Calculated properties

When the gas-phase formation of Mo(CH2CHCH2)3(SiH3) and SiH3CH2CHCH2 from Mo(CH2CHCH2)4 and Si2H6 by silylation is calculated with r2SCAN-D4//ωB97X-D3(BJ) (remark: not checked against measurements; part of the path wasn't followed, so the barrier may be higher), the enthalpy of activation at 298 K (singlet pathway, from separated reactants) is 199.9 kJ mol⁻¹.

We ran PBE0-D3(BJ)//ωB97X-D3(BJ) on the gas-phase ligand-exchange reaction BBr(CH3)2 + Al(CH3)3 → B(CH3)3 + Al(CH3)2Br (remark: not checked against measurements) and found that its enthalpy of activation at 298 K (singlet pathway, from separated reactants) is -27.3 kJ mol⁻¹.

We ran PW6B95-D3(BJ)//ωB97X-D3(BJ) on the gas-phase oxidative addition Ir(Me-amd)(CO)2 + HI → IrH(Me-amd)I(CO)2 (Me-amd: N,N'-dimethylacetamidinate) (remark: the same calculation in ωB97M-V missed its lab check on activation energies) and found that its enthalpy of activation at 298 K (singlet pathway, from separated reactants) is -6.9 kJ mol⁻¹.

When the gas-phase reaction of Rh(hfac)(CO)2 with SiH2Cl2 to give RhH(SiHCl2)(hfac)(CO)2 (hfac: hexafluoroacetylacetonate) is calculated with PBE0-D3(BJ)//ωB97X-D3(BJ) (remark: the same calculation in ωB97M-V missed its lab check on activation energies), the enthalpy of activation at 298 K (singlet pathway, from separated reactants) is 42.9 kJ mol⁻¹.

When the protonolysis reaction TaBr2Cl3(g) + HCl(g) → TaBrCl4(g) + HBr(g) is calculated with ωB97M-V//ωB97X-D3(BJ) (remark: this method missed its lab check on activation energies), the enthalpy of activation at 298 K (singlet pathway, from separated reactants) is 15.6 kJ mol⁻¹.

When the gas-phase formation of Sn(SiCl3)Cl and SiCl4 from SnCl2 and Si2Cl6 by silylation is calculated with PBE0-D3(BJ)//ωB97X-D3(BJ) (remark: not checked against measurements), the enthalpy of activation at 298 K (singlet pathway, from separated reactants) is 114.4 kJ mol⁻¹.

When the gas-phase oxygen transfer Ir(Me-amd)(CO)2 + N2O → IrO(Me-amd)(CO)2 + N2 (Me-amd: N,N'-dimethylacetamidinate) is calculated with r2SCAN-D4//ωB97X-D3(BJ) (remark: the same calculation in ωB97M-V missed its lab check on activation energies; spin-contaminated; a far lower saddle may exist), the enthalpy of activation at 298 K (singlet pathway, from separated reactants) is 132.8 kJ mol⁻¹.

When the gas-phase ligand exchange MoHCp(CO)3 + SiH3N(CH3)2 → Mo(N(CH3)2)Cp(CO)3 + SiH4 is calculated with ωB97M-V//ωB97X-D3(BJ) (remark: not checked against measurements; part of the path wasn't followed, so the barrier may be higher), the enthalpy of activation at 298 K (singlet pathway, from separated reactants) is 242.4 kJ mol⁻¹.